Formula & Functional & Remark & Length of the Fe-Cl bond to the dissociating ligand before dissociation [Å] & Total Wiberg-Mayer bond index to the leaving ligand & Relaxed force constant of the breaking bond [N/m] & QTAIM charge of the leaving ligand in the reactant [e] & Electronic dissociation energy with fragments kept at their geometries in the reactant [kJ mol⁻¹] \\
\hline
gas-phase reaction FeCl → Fe + Cl & PBE0-D3(BJ) & a ground state's spin is unsure & 2.105 & 0.77 & 222 & -0.61 & 346 \\